Simulation summary

According to DFT (r2SCAN), monoclinic Y2Sc3GaN6 [C2/m, #12] has a lattice constant a of 14.22 Å, a b of 3.267 Å, a c-axis lattice parameter of 6.515 Å and an interaxial angle β in the conventional cell of 103.6 deg.
At the hybrid DFT (HSE06) level, the Ga_Au defect in orthorhombic YAuAl [Pnma, #62] (site fraction 1/8) shows a ΔE_sub of 0.5 eV.
At the hybrid DFT (HSE06) level, the (100) surface of Mg2C3 [Pnnm] (10.5 Å film) shows a theoretical direct gap Eg,dir of 2.182 eV.
At the EAM (force field) level, monoclinic CoCu3Ni [Cm, #8] shows a G_VRH of 64.47 GPa, an isotropic Young's modulus in the Voigt–Reuss–Hill (VRH) scheme of 165.8 GPa, a highest Γ-point phonon frequency of the simulation cell of 267.0 1/cm, a VRH Poisson's ratio of 0.286, a polycrystalline P-wave velocity of 4.910 km/s and a polycrystalline shear wave velocity of 2.689 km/s.
At the r2SCAN+rVV10 level, the Mg_Sb defect (site 1 of 2) in hexagonal GST147 (site fraction 1/16) shows a ΔE_sub of -1.5 eV.
According to HISS, Mg8Bi [I4/mmm] has a density of electronic states g(E) within roughly 0.4 eV on either side of the Fermi level of 0.339 states/eV per atom.
According to DFT (r2SCAN), Li substituting for Si (site 1 of 2) in SiO2 [P212121] (1 in 8) has a total magnetization of the cell of 3 Bohr magnetons and a highest spin moment of any atom of 0.691 Bohr magnetons.
At the HSE03 level, the Al_Sn defect in triclinic Sn2GeTe4 [P-1, #2] (site fraction 1/10) shows a density of electronic states g(E) within roughly 0.4 eV on either side of the Fermi level of 0.323 states/eV per atom.